rev-vdW-DF2//r2SCAN+rVV10 gives the reaction Sn* + 2 Al(C2H5)3(g) → [2 Al in Sn's place, with 2 C2H5 adsorbed]* + Sn(C2H5)4(g) at a top Sn atom (originally bonded to 5 O) on clean SnO2(110) (rutile) (1.29 nm^2 surface supercell) (remark: not checked against measurements; a state may be metastable; sensitive to the slab's thickness) a calculated reaction energy of the conversion reaction of -8.00 eV.

ωB97M-V//r2SCAN+rVV10 predicts that the reaction Ti* + 2 GaCl3(g) → [2 Ga in Ti's place, with 2 Cl adsorbed]* + TiCl4(g) at a top Ti atom (originally bonded to 5 O) on adsorbate-free anatase TiO2(101) (1.55 nm^2 surface supercell) (remark: not checked against measurements) has a calculated reaction energy of the conversion reaction of -1.09 eV.

ωB97M-V//r2SCAN+rVV10 gives the reaction Zr* + 2 Zn(CH3)2(g) → [2 Zn in Zr's place]* + Zr(CH3)4(g) at a top Zr atom (originally bonded to 6 O) on clean (-111) facet of m-ZrO2 (1.33 nm^2 surface supercell) (remark: not checked against measurements) a calculated reaction energy of the conversion reaction of 5.04 eV.

ωB97M-V//r2SCAN+rVV10 predicts that the reaction Ca* + SiF4(g) → [1 Si in Ca's place, with 2 F adsorbed]* + CaF2(g) at a top Ca atom (originally bonded to 5 O) on clean CaO(100) surface (1.37 nm^2 surface supercell) (remark: not checked against measurements) has a calculated reaction energy of the conversion reaction of 0.46 eV.